Crystal; Space group; System; Theory; Remark; Result; observed
CsRbGeI6; F-43m; -; DFT (PBEsol); -; lowest zone-center optical phonon frequency (negative if imaginary) 20.46 1/cm; -
AlGaP₂; P4̄m2; -; SevenNet-l3i5 (machine-learned potential); -; lowest zone-center optical phonon frequency (negative if imaginary) 123.0 1/cm; -
TiO2; P42nm; -; DFT (PBE); doubtful; me* 1.11 m_0; TiO2 (anatase, I41/amd): electron mass 1 m_e (smallest effective mass, slightly oxygen-deficient)
GeP₄SiZn₂; Pc; -; DFT (r2SCAN); -; hole effective mass mh* harmonically averaged over directions 0.329 m_0; -
AsGa₃N₂; P3m1; -; DFT (PBEsol); -; enthalpy of formation -0.22 eV atom⁻¹; -
BST 50/50; P4/mmm; at 12 GPa; DFT-LDA; -; cell volume per atom 11.3 Å3/atom; -
NiPtTe₂; R3m; -; DFT (PBE); -; "density of electronic states g(E) within roughly 0.2 eV on either side of the Fermi level 0.522 states/eV per atom; average electron speed at the Fermi level 6.936 10⁵ m/s"; -
Al₃AsP₂; Pmm2; -; DFT (PBEsol); doubtful: it includes the strain energy of another functional's geometry; ΔE vs. Pmn21 order 0.594 meV/atom; -
TaReS2Se2; P-6m2; -; DFT-LDA; -; enthalpy of formation -0.65 eV atom⁻¹; -
AgAuP₂Sr₂; P6̄m2; -; DFT (r2SCAN); doubtful; density of electronic states g(E) within roughly 0.2 eV on either side of the Fermi level 0.019 states/eV per atom; -
Mn₂STe; Pm; +0.75% strain applied along the [100] axis; hybrid DFT (HSE06); -; net magnetization 0.00 μB/atom; -
beta1-NiZn; -; -2.4% biaxial strain in (001), no Poisson relaxation; PET-OMAD-S (machine-learned potential); -; lowest zone-center optical phonon frequency (negative if imaginary) 236.1 1/cm; -